Task: estimate the LAK on r2SCAN geometries result for bulk GaN (P63mc) in which mercury occupies 6.25% of the gallium positions (impurity density 2.7×10²¹ cm⁻³) (periodic array of neutral dopants, at the undoped r2SCAN lattice, no spin-orbit coupling) (remark: not checked against measurements; the valence band edge is ill-defined).
Answer: calculated mean energy of the second-lowest minority-spin impurity band in the gap (above the valence band edge) 0.66 eV, calculated bottom of the second-lowest minority-spin impurity band in the gap (above the valence band edge) 0.30 eV, calculated top of the second-lowest minority-spin impurity band in the gap (above the valence band edge) 0.91 eV, filling of the second-lowest minority-spin impurity band in the gap 15 %, share on Hg of the second-lowest minority-spin impurity band in the gap 20 % and share on Hg's neighbors of the second-lowest minority-spin impurity band in the gap 63 %